{"compound": "InGaZnO4", "space_group": "P2/m", "system": "Si on Ga's site next to a vacancy of Zn, Ga and Zn ordered in rows, charge -1, atom: O with 1 Si at 1.65 Å and 2 Zn at 2.00 to 2.04 Å, 1.6 Å from the defect", "method": "r2SCAN ΔSCF", "remark": "such values missed their lab check", "ΔE_B(O 1s) relative to the same site in the perfect lattice [eV]": 0.33, "O 1s core-level binding energy shift relative to the average over O sites in the perfect crystal [eV]": 0.40, "initial-state O 1s binding-energy shift with respect to the corresponding site in the pristine crystal [eV]": -0.10, "ΔE_B(O 1s) due to final-state effects (vs. the same site in the pristine host) [eV]": 0.43}
{"compound": "a-SiO2 (4.1 OH/nm²)", "system": "O atom (bonded to C and Hf; one of 3 alike) of intact adsorbed Hf(OMe)4, adsorption density 0.69 nm⁻²", "method": "HSE06 ΔSCF on r2SCAN+rVV10 geometries", "remark": "not checked against measurements; one small patch, and a learned potential made the glass; the surface is metastable, as it has a lower form", "O 1s binding energy shift relative to O bonded to C and Hf in gas-phase Hf(OMe)4 [eV]": -0.13}